First-principles data

Sc_Hf near the a-HfO2/a-SiO2 interface (layer: amorphous HfO2, distance from interface 2: 0.0 Å, bonded atoms: 7 O) was studied in HISS (remark: one site in one model; involves a charge at which the stack's own anions bond to each other; the same calculation in HSE06 missed its lab check), where its effective U for charge state 0 equals -0.48 eV.